Calculated properties

Task: estimate the DFT-PBE result for Zn2AgCo (P4/mmm) ((001) in-plane biaxial strain of -0.5%).
Answer: lowest ω_opt(Γ) (< 0 if imaginary) 89.00 cm⁻¹

Task: estimate the PET-OMAD-S (machine-learned potential) result for YScN2 (I41/amd).
Answer: lowest ω_opt(Γ) (< 0 if imaginary) 105.6 cm⁻¹

Task: estimate the PET-MAD-S 1.6 (machine-learned potential) result for VHgPb3P4 (P-43m).
Answer: lowest ω_opt(Γ) (< 0 if imaginary) 40.73 cm⁻¹

Q: What does MACE-MPA-0 (machine-learned potential) give for Al2TiLaO6 (P4/mmm)?
A: The lowest ω_opt(Γ) (< 0 if imaginary) is -271.8 cm⁻¹.

Q: What does DFT-r2SCAN give for fluorite-type NiSi2 (4.5 GPa)?
A: The lowest ω_opt(Γ) (< 0 if imaginary) is 335.3 cm⁻¹.

Task: estimate the SevenNet-l3i5 (machine-learned potential) result for ZrNbN2 (P4/mmm).
Answer: lowest ω_opt(Γ) (< 0 if imaginary) 105.8 cm⁻¹

Task: estimate the PBE+D3(BJ) result for Zn3MgSe4 (Pmm2).
Answer: lowest ω_opt(Γ) (< 0 if imaginary) 56.96 cm⁻¹

Task: estimate the DFT (LDA) result for a nanosheet of GeSe.
Answer: lowest ω_opt(Γ) (< 0 if imaginary) 69.66 cm⁻¹

Q: What does EAM (force field) give for AgNiCo2 (Pmm2)?
A: The lowest ω_opt(Γ) (< 0 if imaginary) is 94.55 cm⁻¹.

Task: estimate the MACE-MPA-0 (machine-learned potential) result for Ni4PtFe3 (R-3m).
Answer: lowest ω_opt(Γ) (< 0 if imaginary) 96.11 cm⁻¹

Q: What does SevenNet-l3i5+D3(BJ) (machine-learned potential) give for Al2PSb (R3m) (+1.2% [1-100]/[11-20] shear strain)?
A: The lowest ω_opt(Γ) (< 0 if imaginary) is 78.89 cm⁻¹.

Task: estimate the DFT-PBEsol result for RuNi (P4/mmm).
Answer: lowest ω_opt(Γ) (< 0 if imaginary) 184.4 cm⁻¹

Q: What does MACE-MPA-0 (machine-learned potential) give for Ir5Re3 (Pmm2)?
A: The lowest ω_opt(Γ) (< 0 if imaginary) is 78.98 cm⁻¹.

Q: What does DFT-PBEsol give for TiHfPb2O6 (Fm-3m)?
A: The lowest ω_opt(Γ) (< 0 if imaginary) is -131.8 cm⁻¹ and the average electronic part of the relative permittivity is 7.511.

Task: estimate the bond-order (force field) result for Cd2SeTe (R3m) ((0001) in-plane biaxial strain of -2.4%).
Answer: lowest ω_opt(Γ) (< 0 if imaginary) 54.47 cm⁻¹

Task: estimate the MACE-MPA-0 (machine-learned potential) result for Hf3ZrO8 (P2/m).
Answer: lowest ω_opt(Γ) (< 0 if imaginary) 79.15 cm⁻¹

Task: estimate the DFT-PBEsol result for AlSb (F-43m) ((111) in-plane biaxial strain of +2.4%).
Answer: lowest ω_opt(Γ) (< 0 if imaginary) 296.4 cm⁻¹

Q: What does MACE-MPA-0 (machine-learned potential) give for CoMn2AuO4 (Pmmm)?
A: The lowest ω_opt(Γ) (< 0 if imaginary) is 48.71 cm⁻¹.

Task: estimate the PET-OMat-S+D3(BJ) (machine-learned potential) result for Al2NP (R3m) ((0001) in-plane biaxial strain of +2%).
Answer: lowest ω_opt(Γ) (< 0 if imaginary) 141.7 cm⁻¹

Task: estimate the SevenNet-0 (machine-learned potential) result for SnGeCO (R3m).
Answer: lowest ω_opt(Γ) (< 0 if imaginary) 93.96 cm⁻¹

Q: What does DFT-r2SCAN give for ZrHfO4 (P-4m2)?
A: The lowest ω_opt(Γ) (< 0 if imaginary) is 77.23 cm⁻¹ and the average electronic part of the relative permittivity is 4.902.

Task: estimate the DFT (LDA) result for TaAsBr (P-6m2).
Answer: lowest ω_opt(Γ) (< 0 if imaginary) 14.17 cm⁻¹

Q: What does PET-MAD-S 1.6 (machine-learned potential) give for W3Ti5C4 (R3m)?
A: The lowest ω_opt(Γ) (< 0 if imaginary) is 25.68 cm⁻¹.

Task: estimate the MACE-MPA-0+D3(BJ) (machine-learned potential) result for Sb4S3Te3 (C2/m).
Answer: lowest ω_opt(Γ) (< 0 if imaginary) -40.42 cm⁻¹